According to PBEsol+DMFT, Ta substituting for Mo (next to 4 S and 2 Se) in MoVS3Se (P1) (1 in 4) has a largest long-lived d-shell local moment in the paramagnetic state of 0.490 μB and a largest instantaneous d-shell magnetic moment of 1.842 μB. According to HISS, rhombohedral ZnAlAsS(11-20) surface (R3m) (5.9-Å-thick slab) has an E_vac − E_VBM of 6.29 eV. According to hybrid DFT (HSE06), tetragonal YScGa(100) surface (P4/nmm) (10.6-Å-thick slab) (remark: doubtful: it includes the strain energy of another functional's geometry) has a surface formation energy of 1.31 J m⁻². As measured, SnS (α, orthorhombic) has a smallest direct gap of 1.3 eV. At the HISS level, orthorhombic tin(II) sulfide (P2_12_12_1) shows a calculated smallest valence-to-conduction band gap at the same k-point of 2.179 eV. According to hybrid DFT (HSE06), tetragonal RaAgPoF(100) surface (P4/nmm) (9.4-Å-thick slab) has a calculated energy gap of 1.29 eV. According to MACE-MPA-0 (machine-learned potential), tetragonal Rb4KI5 (I4/mmm) (remark: without LO-TO splitting) has a highest phonon wavenumber at q = 0 (without LO–TO splitting) of 104 1/cm. According to hybrid DFT (HSE06), a neutral Te vacancy (site 2 of 2) in Cd3S2Te (Cm) (36-atom cell, from the pure elements) has a formation energy E_f of 2.45 eV. According to hybrid DFT (HSE06), trigonal Co2NiCu3(11-20) surface (P3m1) (7.4-Å-thick slab) (remark: doubtful: it includes the strain energy of another functional's geometry) has a surface formation energy of 1.54 J m⁻². At the PBEsol+DMFT level, tetragonal Sr2NiO3Cl (P4/nmm) shows a calculated energy gap of 0.00 eV. According to HISS, Sc2IrCo (Fm-3m) has a DOS near EF (about ±0.4 eV) of 0.315 states/eV per atom, a spin polarization ratio near the Fermi energy of -21.77 % and a largest local spin magnetic moment μ_spin of 1.592 μB. According to DFT (r2SCAN), monoclinic Co3Ag2Al(100) surface (C2/m) (16.2-Å-thick slab) (remark: doubtful: the cells may differ in a second way, such as a distortion that only some of them made, so their differences needn't come from the stated change) has a DOS near EF (about ±0.2 eV) of 0.582 states/eV per atom and a spin polarization ratio near the Fermi energy of -48.04 %. At the DFT (PBEsol) level, triclinic Cs2PbO2 (P-1) shows an atomic volume of 27.9 Å3/atom.